First-principles data

With r2SCAN+rVV10, we obtain for Pm-3m YMg(100) on P63mc GaN(11-20) a smallest cross-interface atomic separation of 2.15 Å and an interfacial dipole of -1.63 eV.
With r2SCAN+rVV10, we obtain for TeO3 [P321] an E_f of -0.98 eV/atom. In the lab, TeO3 (R-3c) shows a formation enthalpy of -352 kJ/mol.
With r2SCAN with HSE06 band edges, we obtain for Cd on InP(001) (remark: this method failed a lab check: a barrier's change between two contacts on one III–V crystal; this method failed a lab check: a barrier's change between two nitrides or other such compounds on Si or Ge) an n-type Schottky barrier of 0.703 eV and a p-type Schottky barrier of 0.633 eV.
Calculations on Fm-3m TiC(100) on P42/mnm MoO2(001) with r2SCAN+rVV10 yield an interface separation energy of 1.90 J/m², a smallest cross-interface atomic separation of 1.95 Å and a work function of TiC minus that of MoO2 of 0.221 eV.
Calculations on F-43m AlP(110) on F-43m ZnSe(110) with r2SCAN+rVV10 yield an interface separation energy of 1.67 J/m², a smallest cross-interface atomic separation of 2.33 Å and an interfacial dipole of 0.0976 eV.
Calculations on orthorhombic CoB(210) grown on perovskite CaSnO3(010) with r2SCAN+rVV10 (remark: this method failed a lab check: work of separation) yield an interface separation energy of 1.85 J/m².
With r2SCAN+rVV10, we obtain for cubic CoSi2(110) grown on hexagonal CuI(11-20) a smallest cross-interface atomic separation of 2.40 Å and an interfacial dipole of 0.301 eV.
Calculations on the interface of Ge with GaAs, strained to GaAs (110) with HSE06 with spin–orbit coupling yield a VBM of Ge relative to GaAs of 0.583 eV, a theoretical band gap of Ge of 0.711 eV and a theoretical band gap of GaAs of 1.30 eV. When the interface of Ge with GaAs is measured, the valence band offset is 0.55 eV (in size, (001) face, Ga-terminated interface).
With r2SCAN+rVV10, we obtain for Pm-3m ScF3(110) on Fm-3m CeO2(110) an interface separation energy of 2.06 J/m², a smallest cross-interface atomic separation of 2.09 Å and an interfacial dipole of 3.88 eV.
With DFT (r2SCAN), we obtain for HfNi4Be2Si2 [P4/mmm] (partner: Cu(001)) a work of adhesion at the interface with Cu(001) calculated with the r2SCAN functional of 3.13 J/m².
With DFT (r2SCAN), we obtain for ScZrVOs3 [P4mm, #99] a volume of 15.8 Å³/atom.
With r2SCAN+rVV10 with HSE06 band edges, we obtain for 1L-HfS2/1L-W0.5Mo0.5Se2 (remark: this method failed a lab check: barrier for holes) a VBM of W0.5Mo0.5Se2 relative to HfS2 of 1.40 eV.
Calculations on TiO2(101) [I41/amd] on top of cubic La2Hf2O7(110) with r2SCAN+rVV10 with HSE06 band edges yield a VBM of TiO2 relative to La2Hf2O7 of -0.311 eV and a CBM of TiO2 relative to La2Hf2O7 of -2.62 eV.
Calculations on bilayer Nb2SiTe4 with r2SCAN+rVV10 yield a normal stiffness of 50.1 GPa/nm, an interfacial shear stiffness of 15.4 GPa/nm and an interlayer gap d_gap (nucleus to nucleus) of 3.43 Å.
With DFT (r2SCAN), we obtain for BaC6 [P63/mmc] a volume of 12.2 Å³/atom.
With r2SCAN+rVV10, we obtain for γ′-Cu3Al(001) grown on tetragonal ZnSiAs2(110) (remark: this method failed a lab check: work of separation) an interface separation energy of 1.47 J/m².
With r2SCAN+rVV10, we obtain for ordered Hg0.5Cd0.5S [I-42d, #122] a mass per unit volume of 6.19 g cm⁻³, an energy relative to the most stable decomposition products of 26 meV atom⁻¹ and a cohesion energy of 2.54 eV/atom.
With r2SCAN+rVV10, we obtain for orthorhombic MgSiN2(010) grown on cubic GaP(110) an interface separation energy of 1.19 J/m², a smallest cross-interface atomic separation of 1.81 Å and an interfacial dipole of -0.780 eV.
Calculations on the interface of InAs with In0.1875Al0.4375Ga0.375As0.25Sb0.75, strained to InP (001) with HSE06 with spin–orbit coupling yield a CBM of In0.1875Al0.4375Ga0.375As0.25Sb0.75 relative to InAs of 1.15 eV, a VBM of InAs relative to In0.1875Al0.4375Ga0.375As0.25Sb0.75 of -0.423 eV, a theoretical band gap of InAs of 0.319 eV and a theoretical band gap of In0.1875Al0.4375Ga0.375As0.25Sb0.75 of 1.05 eV.
With r2SCANh, we obtain for Rb2K2Ge9 [I4mm] an E_f of -0.13 eV/atom.
With HSE06 with spin–orbit coupling, we obtain for the interface of Ga0.5625In0.4375As with In0.4375Al0.5625As0.8125Sb0.1875, strained to In0.375Al0.625As (001) a CBM of In0.4375Al0.5625As0.8125Sb0.1875 relative to Ga0.5625In0.4375As of 0.608 eV, a VBM of Ga0.5625In0.4375As relative to In0.4375Al0.5625As0.8125Sb0.1875 of 0.00445 eV, a theoretical band gap of Ga0.5625In0.4375As of 0.719 eV and a theoretical band gap of In0.4375Al0.5625As0.8125Sb0.1875 of 1.33 eV.
Calculations on P4/mmm TiAlN2(110) [rock salt (100)] on P4/mmm BaNb7O9(001), fit 2 with r2SCAN+rVV10 yield an interface separation energy of 2.78 J/m², a smallest cross-interface atomic separation of 1.91 Å and a work function of TiAlN2 minus that of BaNb7O9 of -0.565 eV.
Calculations on the interface of PbTiO3 with NaSb0.5Ta0.5O3, strained to AgNbO3 (001) with a dielectric-dependent hybrid with spin–orbit coupling (remark: this method failed a lab check: barrier for electrons) yield a CBM of NaSb0.5Ta0.5O3 relative to PbTiO3 of 1.03 eV.
Calculations on Ru(0001) bonded to MgWO4(010) (wolframite structure) with r2SCAN+rVV10 with HSE06 band edges yield an n-type Schottky barrier of 0.657 eV.
With r2SCAN+rVV10 with HSE06 band edges, we obtain for rocksaline MgMoN2(0001) on top of trigonal SrMg2Bi2(0001) a VBM of MgMoN2 relative to SrMg2Bi2 of 0.224 eV and a CBM of MgMoN2 relative to SrMg2Bi2 of 0.938 eV.
With DFT (r2SCAN), we obtain for C14 Ti2Ni3Si a weight gain in the first step of aluminum uptake of 9.0 %.
Calculations on PtTeS on PtTeSe with r2SCAN+rVV10 with HSE06 band edges yield a CBM of PtTeS relative to PtTeSe of -0.571 eV.
With r2SCAN+rVV10, we obtain for fcc Au(110) grown on β-PbF2(111), coincidence cell 2 (remark: this method failed a lab check: work of separation) an interface separation energy of 0.599 J/m².
With r2SCAN+rVV10, we obtain for sulvanite-type Cu3VSe4(100) grown on chalcopyrite CaGeN2(001) an interface separation energy of 0.887 J/m², a smallest cross-interface atomic separation of 1.85 Å and an interfacial dipole of 1.06 eV.
Calculations on hexagonal GaN(10-10) on top of monoclinic V2O5(001) with r2SCAN+rVV10 with HSE06 band edges yield a VBM of GaN relative to V2O5 of 1.62 eV and a CBM of GaN relative to V2O5 of 1.99 eV.
Calculations on cubic BaS(100) on top of PbFCl-type BaHBr(001) with r2SCAN+rVV10 with HSE06 band edges yield a VBM of BaS relative to BaHBr of 0.409 eV and a CBM of BaS relative to BaHBr of -0.605 eV.
With r2SCAN+rVV10, we obtain for the NbS2/single-layer BiOBr junction an unrelaxed W_sep of 0.231 J/m², a sheet-to-surface distance of 3.32 Å, a contact work function of 6.28 eV and a sheet-induced vacuum level shift of -0.128 eV.